First-principles data

| compound | symmetry | case | functional | remark | N(E) within ~0.4 eV of EF [states/eV per atom] |
|---|---|---|---|---|---|
| rhombohedral Zr3Hf4C7 | No. 160 | neutral Hf vacancy (V_Hf) (site 2 of 4), 42-atom simulation cell | MGGAC | - | 0.247 |
| hexagonal Ag5Au | No. 189 | - | vdW-DF-cx | - | 0.276 |
| rhombohedral Al2GaPt4Y | No. 166 | neutral Al on the Ga site (Al_Ga), 32-atom simulation cell | r2SCAN+D3(BJ)-ATM | - | 0.235 |
| monoclinic In3Bi2SbTe9 | No. 8 | - | r2SCAN+SOC | - | 0.208 |
| hexagonal GaCuHf4C2 | No. 187 | Ni on the Cu site (Ni_Cu), 1/4 substitution | MS0 | - | 0.439 |
| hexagonal Ir6CrTi | No. 187 | Ni on the Ir site (Ni_Ir) (site 2 of 2), 1/18 substitution | DFT (r2SCAN) | - | 0.597 |
| hexagonal CuNiSr2Sb2 | No. 187 | - | TPSS | doubtful | 0.437 |
| orthorhombic Nb3TaS8 | No. 71 | - | HISS | doubtful: the cells may differ in a second way, such as a distortion that only some of them made, so their differences needn't come from the stated change | 0.293 |